Simulation summary

When a pseudomorphic Pd film on the bare TaC(100) surface is calculated with PBEsol (remark: the same calculation in r2SCAN+rVV10 missed its lab check on wetting), the ΔE_f (ML 1) per atom vs. unstrained bulk metal, negative for wetting is 0.19 eV, the energy per atom to add ML 2, referenced to strain-free bulk metal is 0.10 eV, the energy per atom to add ML 3, referenced to strain-free bulk metal is 0.06 eV, the energy per unit area to cover the bare substrate with one monolayer taken from the bulk metal is 0.31 J/m2 and the first-layer binding energy per atom with respect to isolated gas-phase atoms (positive if bound) is 4.25 eV.

When a fully strained (unrelaxed in-plane) epitaxial Ta layer on Mg(0001) is calculated with r²SCAN+rVV10 (remark: this method missed its lab check on wetting), the ΔE_f (ML 1) per atom vs. unstrained bulk metal, negative for wetting is 2.11 eV, the energy per atom to add ML 2, referenced to strain-free bulk metal is -0.15 eV, the energy per atom to add ML 3, referenced to strain-free bulk metal is 0.33 eV, the energy per unit area to cover the bare substrate with one monolayer taken from the bulk metal is 3.87 J/m2, the first-layer binding energy per atom with respect to isolated gas-phase atoms (positive if bound) is 6.19 eV and the energy per atom to bury the first monolayer beneath the top substrate layer is -0.88 eV.

When a fully strained (unrelaxed in-plane) epitaxial Nb layer on Rh(111) is calculated with PBEsol (remark: the same calculation in r2SCAN+rVV10 missed its lab check on wetting), the ΔE_f (ML 1) per atom vs. unstrained bulk metal, negative for wetting is 0.07 eV, the energy per atom to add ML 2, referenced to strain-free bulk metal is 0.25 eV, the energy per atom to add ML 3, referenced to strain-free bulk metal is 0.46 eV, the energy per unit area to cover the bare substrate with one monolayer taken from the bulk metal is 0.19 J/m2 and the energy per atom to bury the first monolayer beneath the top substrate layer is -0.80 eV.

We ran PBEsol on a fully strained (unrelaxed in-plane) epitaxial Al layer on Hf(0001) (remark: the same calculation in r2SCAN+rVV10 missed its lab check on wetting) and found that its ΔE_f (ML 1) per atom vs. unstrained bulk metal, negative for wetting is -0.53 eV, its energy per atom to add ML 2, referenced to strain-free bulk metal is 0.07 eV, its energy per atom to add ML 3, referenced to strain-free bulk metal is 0.04 eV, its energy per unit area to cover the bare substrate with one monolayer taken from the bulk metal is -0.98 J/m2, its first-layer binding energy per atom with respect to isolated gas-phase atoms (positive if bound) is 4.34 eV and its energy per atom to bury the first monolayer beneath the top substrate layer is 0.29 eV.

When pseudomorphic Nb on Ag(100) is calculated with r²SCAN+rVV10 (remark: this method missed its lab check on wetting), the ΔE_f (ML 1) per atom vs. unstrained bulk metal, negative for wetting is 1.37 eV, the energy per atom to add ML 2, referenced to strain-free bulk metal is -0.29 eV, the energy per atom to add ML 3, referenced to strain-free bulk metal is 0.28 eV, the energy per unit area to cover the bare substrate with one monolayer taken from the bulk metal is 2.64 J/m2, the first-layer binding energy per atom with respect to isolated gas-phase atoms (positive if bound) is 5.39 eV and the energy per atom to bury the first monolayer beneath the top substrate layer is -0.65 eV.

When pseudomorphic Ru on Co(0001) is calculated with RPBE (remark: the same calculation in r2SCAN+rVV10 missed its lab check on wetting), the ΔE_f (ML 1) per atom vs. unstrained bulk metal, negative for wetting is 0.57 eV, the energy per atom to add ML 2, referenced to strain-free bulk metal is 0.48 eV, the energy per atom to add ML 3, referenced to strain-free bulk metal is 0.51 eV, the energy per unit area to cover the bare substrate with one monolayer taken from the bulk metal is 1.68 J/m2, the first-layer binding energy per atom with respect to isolated gas-phase atoms (positive if bound) is 5.40 eV and the energy per atom to bury the first monolayer beneath the top substrate layer is 0.09 eV.

When a fully strained (unrelaxed in-plane) epitaxial Zn layer on Cu(110) is calculated with rev-vdW-DF2 (remark: the same calculation in r2SCAN+rVV10 missed its lab check on wetting), the ΔE_f (ML 1) per atom vs. unstrained bulk metal, negative for wetting is -0.49 eV, the energy per atom to add ML 2, referenced to strain-free bulk metal is -0.02 eV, the energy per atom to add ML 3, referenced to strain-free bulk metal is -0.04 eV, the energy per unit area to cover the bare substrate with one monolayer taken from the bulk metal is -0.85 J/m2, the first-layer binding energy per atom with respect to isolated gas-phase atoms (positive if bound) is 1.59 eV and the energy per atom to bury the first monolayer beneath the top substrate layer is 0.24 eV.

We ran rev-vdW-DF2 on a pseudomorphic Os film on the bare TaC(100) surface (remark: the same calculation in r2SCAN+rVV10 missed its lab check on wetting) and found that its ΔE_f (ML 1) per atom vs. unstrained bulk metal, negative for wetting is 1.71 eV, its energy per atom to add ML 2, referenced to strain-free bulk metal is 0.49 eV, its energy per atom to add ML 3, referenced to strain-free bulk metal is 0.68 eV, its energy per unit area to cover the bare substrate with one monolayer taken from the bulk metal is 2.76 J/m2 and its first-layer binding energy per atom with respect to isolated gas-phase atoms (positive if bound) is 7.00 eV.

When a fully strained (unrelaxed in-plane) epitaxial Re layer on Al(111) is calculated with PBEsol (remark: the same calculation in r2SCAN+rVV10 missed its lab check on wetting), the ΔE_f (ML 1) per atom vs. unstrained bulk metal, negative for wetting is 1.09 eV, the energy per atom to add ML 2, referenced to strain-free bulk metal is -0.46 eV, the energy per atom to add ML 3, referenced to strain-free bulk metal is 0.30 eV, the energy per unit area to cover the bare substrate with one monolayer taken from the bulk metal is 2.50 J/m2, the first-layer binding energy per atom with respect to isolated gas-phase atoms (positive if bound) is 7.70 eV and the energy per atom to bury the first monolayer beneath the top substrate layer is -1.10 eV.

We ran r²SCAN+rVV10 on pseudomorphic Ni on Pt(111) (remark: this method missed its lab check on wetting; the slab's magnetism may be an artefact) and found that its ΔE_f (ML 1) per atom vs. unstrained bulk metal, negative for wetting is 0.24 eV, its energy per atom to add ML 2, referenced to strain-free bulk metal is 0.15 eV, its energy per atom to add ML 3, referenced to strain-free bulk metal is 0.39 eV, its energy per unit area to cover the bare substrate with one monolayer taken from the bulk metal is 0.57 J/m2, its first-layer binding energy per atom with respect to isolated gas-phase atoms (positive if bound) is 4.61 eV and its energy per atom to bury the first monolayer beneath the top substrate layer is -0.82 eV.

When pseudomorphic gold on a bare TiN (111) surface terminated by titanium is calculated with RPBE (remark: the same calculation in r2SCAN+rVV10 missed its lab check on wetting; the slab's magnetism may be an artefact), the ΔE_f (ML 1) per atom vs. unstrained bulk metal, negative for wetting is -1.02 eV, the energy per atom to add ML 2, referenced to strain-free bulk metal is -0.12 eV, the energy per atom to add ML 3, referenced to strain-free bulk metal is 0.06 eV, the energy per unit area to cover the bare substrate with one monolayer taken from the bulk metal is -2.12 J/m2 and the first-layer binding energy per atom with respect to isolated gas-phase atoms (positive if bound) is 3.48 eV.

We ran rev-vdW-DF2 on pseudomorphic V on Au(110) (remark: the same calculation in r2SCAN+rVV10 missed its lab check on wetting) and found that its ΔE_f (ML 1) per atom vs. unstrained bulk metal, negative for wetting is 0.96 eV, its energy per unit area to cover the bare substrate with one monolayer taken from the bulk metal is 1.27 J/m2 and its energy per atom to bury the first monolayer beneath the top substrate layer is -0.51 eV.